First-principles data

At the r²SCAN level, an In atom (bonded to 6 O; 3.33 Å from the defect) at interstitial H (charge -1; as a hydroxyl; nearest metals Zn at 2.7 Å, In at 2.7 Å, In at 2.8 Å, Zn at 2.8 Å and In at 3.0 Å) in amorphous indium-zinc oxide (1:1 In:Zn) (remark: such values missed their lab check, which had only other elements; a learned potential made the glass; it may ionize in a larger cell; metals trap two of the electrons, and in HSE06 such forms are almost never as stable as charge +1; includes a lasting rearrangement of the glass) shows a quadrupole coupling C_Q of ¹¹⁵In of 254 MHz and a field-gradient asymmetry η of 0.75. At the r²SCAN+rVV10 level, the reaction N-H* + MoO2Cl2 → N-MoO2Cl* + HCl at a full inhibitor layer of 1,2,4-triazole (bound by triazole + NH2* → C2H2N3* + NH3; 3.4 per nm²), less one molecule per cell, on a-Si3N4 with 4.3 NH2/nm² and 4.3 NH/nm² (simulation cell cross-section 1.16 nm²) (remark: one patch of a glass that a learned potential made; the slab has a lower form) shows a reacting Mo-N distance at the transition state of 1.83 Å, a reacting N-H distance at the transition state of 1.38 Å, a reacting Mo-Cl distance at the transition state of 3.48 Å and a reacting H-Cl distance at the transition state of 1.48 Å. According to r²SCAN, an O atom (bonded to 2 Ga and 1 Zn; 2.82 Å from the defect) (the lower in coupling of 2 such) at an O vacancy holding one H (charge -1; as H on metal; the missing O was bonded to 2 Ga and 1 Zn; nearest metals Ga at 1.6 Å, Zn at 1.6 Å, Ga at 1.9 Å, Zn at 3.6 Å and Ga at 3.8 Å) in amorphous InGaZnO4 (remark: such values missed their lab check; a learned potential made the glass; metals trap two of the electrons, and in HSE06 such forms are almost never as stable as charge +1; includes a lasting rearrangement of the glass; the sign means little, as η is near 1) has a quadrupole coupling C_Q of ¹⁷O of -3.36 MHz and a field-gradient asymmetry η of 0.99. At the r²SCAN + T-matrix and Boltzmann transport level, Sb on C's site in 4H-SiC (space group P63mc) (4H polytype, hexagonal (h) C site, charge +1, no free-carrier scattering, 1e20 defects/cm³, averaged over directions) (remark: this method missed its lab check on dopants that give free carriers; the defect's scattering is probably a little low) shows a reduction of the lattice thermal conductivity at 300 K of 66 % and an added thermal resistivity at 300 K of 4.5 m K/kW. According to HSE, hexagonal CaPd5 intermetallic (space group #191) (structure optimized with r2SCAN) has a mean Fermi velocity of 5.98 ×10⁵ m/s. At the LAK on r²SCAN geometries level, an In atom (bonded to 6 O; 2.88 Å from the defect) at interstitial H (charge +1; as a hydroxyl; nearest metals Zn at 2.4 Å, Zn at 2.6 Å, In at 2.7 Å, In at 2.9 Å and Zn at 3.0 Å) in amorphous InGaZnO_x (In/Ga/Zn molar ratio 5/1/6) (remark: such values missed their lab check, which had only other elements; a learned potential made the glass) shows a quadrupole coupling C_Q of ¹¹⁵In of 185 MHz. At the RPBE ΔSCF on r²SCAN+rVV10 geometries level, a surface Ru atom (bonded to 6 Al and 4 Ru, and to Cl of the adsorbate; level with the adsorbate-free surface's top heavy atom; one of 4 alike) beside reacted PCl3 (split into P (on Al and Ru) and 3 × Cl (on Al and Ru)) on bare RuAl(110) surface (coverage = 1.00/nm2) (remark: its lab check passed, but had no case like this; other products may be lower) shows a core-level Ru 3d5/2 binding-energy shift (relative to the substrate's own line) of -0.02 eV. At the RPBE//rev-vdW-DF2 level, CH2CHCCH adsorbate on Al3Ta(110), Al-terminated (remark: the same calculation in rev-vdW-DF2 missed its lab check on binding energies) shows a harmonic free energy of adsorption at 10 Pa (200 °C) of 0.29 eV, a harmonic free energy of adsorption at 10 Pa (300 °C) of 0.60 eV and a harmonic free energy of adsorption at 10 Pa (400 °C) of 0.91 eV.